aqueous cleavage of the Ge-H bond of Ge(GeH3)3-H (a cluster model of germanium) by HF with H3O⁺, direct mechanism with no adduct intermediate, 3 additional explicit waters, preformed etchant complex at 1 mol/L by r²SCAN-D4/SMD//B3LYP-D4 (remark: this method missed its lab check; the change with temperature is unreliable; ωB97M-V's barriers for Ge and SiGe are far above those from measured etch rates) -> lg(k/s⁻¹) per bond from Eyring theory at 80 °C and c(preassociated etchant) = 1 mol/L -6.9
vacant Ga site near the interface of pseudomorphic In₀.₅Ga₀.₅As on InP(001), 5.2 Å into the In₀.₅Ga₀.₅As from interface 1, site bonded to 4 As by DFT (r2SCAN) (remark: one site in one model; the defect moves or rebonds away from this site; a broken-symmetry spin state; the same calculation in HSE06 missed its lab check) -> Hubbard U of the defect level, U_eff, with q = -1 as the middle charge state -0.09 eV
hexagonal lanthanum oxide (space group P3̄m1), Cr_La center, charge 0, spin 3/2, about Cs symmetry, nucleus: La with 7 O at 2.34 to 2.74 Å, 3.38 Å from the atom with the most spin, mean of 3 alike by r²SCAN on HSE06 geometries -> net spin within the atom's Voronoi cell 0.004 electrons
dissociation of adsorbed Cu(CH₃C(CH₂)CH₃) into adsorbed Cu and adsorbed CH₃C(CH₂)CH₃ on Al/Cu-terminated θ-CuAl₂(101) by r²SCAN+rVV10//rev-vdW-DF2 (remark: this method puts whole depositions too far uphill) -> ΔrE for separately adsorbed species 0.20 eV
α-cristobalite SiO₂(101) surface with 4.9 single silanol groups per nm², band of the bend of OH bonded to Si (mixed with the Si-O stretch of OH bonded to Si; motion of the slab's own bonds; the lower in wavenumber of 2 such; one mode per cell) at the reacting site after the step O-HfBr3* + H2O → O-HfBr2(OH)* + HBr (earlier: HfBr4 binds at O-H and loses Br as HBr), computational cell 1.6 nm² in area by r²SCAN+rVV10 (remark: the product may have lower forms) -> contribution of the assigned motion to the band 49 %
ferroelectric o-phase (Pca21) ZrO₂ (001) layer between two grounded Mo (110) contacts, 8 cation planes thick, bcc Mo strained to fit the film, abrupt single-domain model, polarization counted from cubic fluorite, with 1/2 O removed and 1/2 N added for each outermost cation at its top interface by r²SCAN+rVV10 (remark: not checked against measurements) -> change in mean electron barrier of both interfaces on polarization reversal (Pup − P_down) -0.36 eV, energy of the up-polarized state relative to the down-polarized state -0.06 J m⁻², top-electrode voltage that equalises the energies of the two polarisation states (to first order) 0.06 V
titanium disilicide (space group Cmcm), vacancy-mediated migration of Cd, Si-site substitution plus Si vacancy, a < c < b cell convention by RPBE on r²SCAN geometries (remark: not checked against measurements; activation energies built on it missed their lab check) -> migration energy along [100] 0.65 eV, upper-bound migration barrier for diffusion in the (010) plane 0.68 eV, upper limit on the migration energy for diffusion in all three dimensions 2.04 eV, energy of the highest solute–vacancy exchange transition state above the lowest-energy solute–vacancy pair 0.28 eV
periodic stack of TiO₂ and ZrO₂ (101) layers sharing one rutile lattice, Pc phase at zero stress, repeating sequence of 1 and 3 cation layers, referred to the undistorted rutile axes by r²SCAN+rVV10 (remark: this method missed its lab check; the cell is polar, so this may be a frozen ferroelectric's response; undoped rutile TiO2 comes out much too soft) -> soft-mode frequency (E ∥ a) 200 1/cm, ω_soft (E ∥ b) 183 1/cm, ω_soft (E ∥ c) 213 1/cm, ratio of the soft-mode dielectric strength to the ionic permittivity along a 0.40, soft-mode fraction of the ionic dielectric constant along b 0.29, soft-mode fraction of the ionic dielectric constant along c 0.16
aqueous cleavage of the Si-B bond of SiF3-BH3⁻ (a cluster model of boron-doped silicon) by HF, associative attack at 1 molar etchant, with 3 more water molecules included explicitly by LC-ωPBE-D3(BJ)/SMD//B3LYP-D4 (remark: this method missed its lab check; in ωB97M-V/SMD it lies below a neighboring minimum, so is no barrier from that side) -> ΔG at 25 °C from the separated reactants to the first transition state (Si–F bond formation with hydrogen transfer) 79.0 kJ mol⁻¹
N2H4 adsorbed on Mo(321) precovered with 1.8 acac per nm², 1.67 nm² cell, acac: acetylacetonate by r²SCAN+rVV10//rev-vdW-DF2 (remark: the same calculation in rev-vdW-DF2 missed its lab check on clean surfaces; the layer has a lower arrangement that the search missed) -> adsorption energy E_ads (negative = bound) -1.91 eV
InGaZnO₄ (amorphous, quench rate = 3 K/ps), Ga atom (bonded to 4 O and 1 H; to 4 O without the defect; 1.95 Å from the defect) at an O vacancy with one H 2.9 Å away (charge -1; as H on metal; the missing O was bonded to 3 In; the metals nearest to the vacant site are In at 1.9 Å, In at 1.9 Å, In at 2.0 Å, Zn at 2.9 Å and Ga at 3.5 Å) by DFT (r2SCAN) (remark: such values missed their lab check; a learned potential made the glass; metals trap two of the electrons, and in HSE06 such forms are almost never as stable as charge +1; includes a lasting rearrangement of the glass) -> nuclear quadrupole coupling constant C_Q of ⁷¹Ga 6.0 MHz, asymmetry parameter of the nuclear quadrupole interaction 0.39
additional Ni atom in organosilicate glass (SiCOH) containing one CH3 group for every three Si, charge state q = 0, lowest-energy site per supercell, averaged over supercells by DD-PBE0 on r²SCAN geometries (remark: not checked against measurements; the glass is a bond-switching model) -> E_sol (ref. free Ni atom) 0.63 eV
gas-phase reaction LaCp2H → LaCp2 + H by a collision-limit estimate on r²SCAN-D4//PBE0-D3(BJ) (remark: not checked against measurements) -> upper bound on log10(k∞/s⁻¹) at 200 °C -13.6, upper bound on log10(k∞/s⁻¹) at 300 °C -8.3, upper bound on log10(k∞/s⁻¹) at 400 °C -4.6
TaN (space group P-6m2), P migration by the interstitial mechanism, at rest P takes a site of N and pushes that atom out, in the slowest direction, along [001] by r²SCAN + harmonic transition-state theory (remark: not checked against measurements; the small cell strains the interstitial, raising its energy; the small cell strains the saddle, raising its energy; a lower path may have been missed; most of the impurity would be trapped at vacancies, so a measured diffusivity would be lower) -> log₁₀[D(100 °C)/(m² s⁻¹)] -83.2, log₁₀[D(400 °C)/(m² s⁻¹)] -48.8, log₁₀[D(800 °C)/(m² s⁻¹)] -32.9, activation energy for diffusion from the Arrhenius slope at 400 °C 5.71 eV, log₁₀[D₀/(m² s⁻¹)] at 400 °C -6.1
aluminum nitride, Mo_Al center, spin magnetic moments of 2 and 1 μB in charge states +1 and 0, respectively by hybrid DFT (HSE06) (remark: the spin is unsure; such energies were too low in their lab check) -> vertical luminescence energy for conduction-band electron capture, initial defect charge +1 1.10 eV, vertical photoionization energy for electron emission from charge state 0 2.59 eV, vertical transition energy for radiative hole capture, initial charge state 0 3.00 eV, vertical excitation energy from the VBM to the defect level, initial charge state +1 4.49 eV
oxygen interstitial in a-In₂O₃, site-averaged by HISS + transition-state theory with r²SCAN prefactors (remark: a learned potential made the glass; not checked against measurements; it may sooner change its charge at most sites; a lower hop is often missed; leaves out hops that are too fast for the theory, which lowers the mean) -> log10 ν for the lowest-barrier move of the extra oxide ion, ν in s⁻¹, q = -2, at 100 °C -0.4, log10 ν for the lowest-barrier move of the extra oxide ion, ν in s⁻¹, q = -2, at 250 °C 3.5, log10 ν for the lowest-barrier move of the extra oxide ion, ν in s⁻¹, q = -2, at 400 °C 5.6